Calculated properties

[DFT-r2SCAN] amorphous In-Ga-Zn oxide (In:Ga:Zn = 3:2:1), O atom (bonded to 1 In and 2 Ga; 3.03 Å from the defect) at an O vacancy (charge +2; the missing O was bonded to 1 In and 2 Ga; nearest metals In at 1.9 Å, Ga at 2.2 Å, Ga at 2.7 Å, Ga at 3.4 Å and Ga at 3.5 Å) (remark: such values missed their lab check; a learned potential made the glass; includes a lasting rearrangement of the glass): C_Q (e²qQ/h) of ¹⁷O = 3.99 MHz, quadrupolar asymmetry parameter ηQ = 0.29
[DFT-r2SCAN] amorphous gallium zinc oxide with an atomic Ga:Zn ratio of 1:1, O atom (bonded to 1 Ga and 2 Zn; 2.79 Å from the defect) at an O vacancy (charge 0; the missing O was bonded to 1 Ga and 2 Zn; nearest metals Zn at 1.4 Å, Ga at 1.7 Å, Zn at 1.9 Å, Ga at 3.1 Å and Ga at 3.4 Å) (remark: not checked against measurements; a learned potential made the glass; with the core hole its sign may differ): O 1s BE shift (initial state only) vs. mean O BE of the defect-free film = -0.41 eV, initial-state chemical shift of the O 1s XPS binding energy from the same atom's defect-free value = 0.04 eV
[PBEsol ΔSCF on r2SCAN+rVV10 geometries] Si(100)-2×1 surface saturated with H–Si–Si–NH2 dimers, all oriented the same way within a row, I atom (bonded to Si) of intact adsorbed SiH2I2, at a coverage of 0.85/nm² (remark: not checked against measurements; at best metastable, as a reacted form is lower): I 3d5/2 BE shift (reference: I attached to Si in SiH2I2 vapor) = -2.46 eV
[DFT-r2SCAN] Co substituting for Ru at the coincidence interface of RuAl(110) with N-terminated TiN(111), one solute atom per 1.64 nm², matched at 13:21 surface cells, rotated by 11.3°, TiN strained by 1.7% and -1.2% (remark: not checked against measurements; an idealized interface, with no sites tried inside the TiN; may not be fully relaxed; the host has moments that may be an artifact): free-surface segregation energy E_seg^FS (solute on the TiN fracture surface, referenced to a substitutional site in bulk RuAl, negative if bound) = -0.37 eV
[LC-ωPBE-D3(BJ)/SMD//B3LYP-D4] aqueous oxidation of the Si-Si bond of Si(OH)3-SiH2PH2 (a cluster model of phosphorus-doped silicon) by peracetic acid, 3 more waters included explicitly, 1 mol dm⁻³ etchant, oxidation proceeds stepwise (remark: this method missed its lab check): largest free energy barrier at 25 °C measured from the reactants or any preceding minimum = 89.3 kJ/mol, base-10 logarithm of the per-bond Eyring rate in s⁻¹ at 25 °C and an etchant concentration of 1 mol L⁻¹ = -2.8
[PBE0-D3(BJ) on r2SCAN+rVV10 geometries] non-crystalline Al2SiO5, reaction Al-O + H2 → Al-H + H-O of one molecule with one Al-O bond, for cleavage of one 1.92 Å bond selected for a low transition-state energy, where the attacked Al has 5 O neighbors and the departing O has 3 Al neighbors, with angles of 124° and 127° to the bond at that O (remark: the same calculation in r2SCAN+rVV10 missed its lab check on reaction energies; a learned potential made the glass; the search is unsure in glasses with a metal): E(product) − E(empty glass) − E(free molecule) = 0.38 eV
[DFT-PBEsol] Rh in Fm-3m, Ru randomly substituted for Rh, N_defects/N_sites = 25.0/100: g(EF), electronic density of states per atom at the Fermi level = 1.1 states/(eV atom)
[HISS] rutile TiO2, Fe dopant on a Ti site, spin magnetic moments of 4 and 3 μB in charge states +2 and +1, respectively (remark: one charge is never the lowest (negative U); the spin is unsure; depends on the cell's size; the host itself traps this carrier about as well; this method missed its lab check): transition level ε(+2/+1) measured from the VBM = 0.86 eV, transition level ε(+2/+1) measured down from the CBM = 3.30 eV
[rev-vdW-DF2] hydroxylated α-cristobalite SiO2(101) (single silanols, 4.9 OH/nm²), band of the Si-O stretch of OH bonded to Si (mixed with the bend of OH bonded to Si; motion of the slab's own bonds; the higher in wavenumber of 2 such; 5 modes per cell) at the reacting site before the step B-O-H* + HfCl4 → B-O-HfCl3* + HCl (earlier: BCl3 binds at O-H and loses Cl as HCl, then H2O replaces the grafted group's Cl with OH, releasing HCl (twice)), 1.6 nm² surface cell: mean bond length ⟨r⟩ of the stretching bonds = 1.634 Å
[DD-PBE0 on HSE06 geometries] monoclinic ZrO2 in P21/c, Hf dopant on a Zr site paired with an Al dopant on a Zr site, charge 0, spin 1/2, about C1 symmetry, nucleus: Zr with 7 O at 2.03 to 2.33 Å, 2.33 Å from the atom with the most spin (remark: a lower, rearranged state exists; the isotropic part is numerically unsure by about 3 MHz; the isotropic part lacks core polarization): ⁹¹Zr Fermi contact term A_iso = 8.58 MHz
[DFT-HSE06] amorphous HfO2 on amorphous In3GaZn2O8, In atom (bonded to 5 O at 2.11 to 2.28 Å and 1 N at 2.36 Å; bonded to the added N; 2.7 Å into the amorphous In3GaZn2O8 from the interface) at N on O's site with added H (charge 0; 2.4 Å into the amorphous In3GaZn2O8 from the interface) in a stack (remark: one small model of the interface): ground-state intrinsic atomic orbital charge q_IAO of In = 1.12 e
[LC-ωPBE-D3(BJ)/SMD//B3LYP-D4 with no outer waters] aqueous conversion of [Co(C6H18N4)(H2O)2]²⁺ (octahedral, quartet, ligand bound by 4 amine N) to [Co(C6H18N4)(H2O)]²⁺ (square pyramidal, doublet, ligand bound by 4 amine N), balanced by liquid water; ligand, in any protonation state: triethylenetetramine (remark: not checked against measurements): standard ΔG at 25 °C = -4.7 kJ/mol